Computed values

formula, system, theory, remark, C_Q (e²qQ/h) of ¹⁷O [MHz], EFG asymmetry parameter η
low-density non-crystalline InGaZnO₄ (mass density 4.75 g/cm³), "O atom (bonded to 2 In and 1 Ga; 3.26 Å from the defect) at an O vacancy (charge +2; the missing O was bonded to 3 In and 1 Ga; nearest metals In at 2.4 Å, In at 2.6 Å, Ga at 2.7 Å, In at 3.0 Å and Zn at 3.6 Å)", r2SCAN, such values missed their lab check; a learned potential made the glass; the structure isn't a minimum in HSE06; includes a lasting rearrangement of the glass, 5.68, 0.09